cubic perovskite SrNbO3, temperature: 1600; PET-MAD, by heating in classical dynamics; lowest temperature at which the thermally averaged structure changes symmetry on heating in MD with a foundation-model potential: 150 K
KLi2P (Pmmn, #59); DD-r2SCANH; lowest direct band-to-band transition energy minus band gap in DD-r2SCANH: 0.00 eV
monticellite (CaMgSiO4) (Pnma); r2SCAN's harmonic phonons, and in part a learned potential's expansion of a structure that it relaxed and DFT didn't; zero-point renormalisation (ZPR) of the bandgap using r2SCAN phonons: -715 meV; band-gap shift ΔEg at 300 K from the static-lattice value, using r2SCAN phonons: -860 meV; band gap temperature coefficient near 300 K (r2SCAN phonons): -0.959 meV/K
ScTiN (R-3m), (0001) surface; DFT-r2SCAN; work function Φ: 3.88 eV